gaseous PtF4 (name: platinum tetrafluoride) was studied in CCSD(T)//ωB97X-D3(BJ) (remark: not checked against measurements; a large triples correction), where its vertical IE equals 12.81 eV.
Within LAK on r2SCAN geometries, an O atom (bonded to 2 In and 1 Ga at 1.87 to 2.32 Å) in amorphous InGaZnO_x (In/Ga/Zn molar ratio 4/2/3) (defect-free, melt-quenched sample 1) (remark: such values missed their lab check; a learned potential made the glass) is found to have a C_Q(¹⁷O) of 4.71 MHz.